- (100) trirutile iron tellurate surface: r2SCAN surface energy 1.12 J/m2
- Mg6ZnMnO8 (space group P4/mmm, tetragonal): Boltzmann equation in r2SCAN+U (remark: without scattering by spins) ratio of the best direction's lattice thermal conductivity to the worst's at 300 K by the Boltzmann equation in r2SCAN+U 1.02, lattice thermal conductivity in its worst direction at 300 K by the Boltzmann equation in r2SCAN+U 20.82 W/(m K), mean lattice thermal conductivity at 300 K by the Boltzmann equation in r2SCAN+U 20.98 W/(m K), mean lattice thermal conductivity in r2SCAN+U at 300 K in grains of 20 nm 6.02 W/(m K)
- Sr4PtCu3 (space group Pmm2, orthorhombic), wavelength: 633, thickness: 10: PBEsol yellowness b* 11, chroma C* 11, share of sunlight that a flat surface absorbs 44 %, transmittance of daylight through a film 10 nm thick 42 %, width of the hyperbolic range of photon energy 0.00 eV, contrast of the reflectance between polarisations at 633 nm 21 points
- Ba2CoGe2O7 (space group P-421m, tetragonal): r2SCAN+U+rVV10 bulk modulus 85 GPa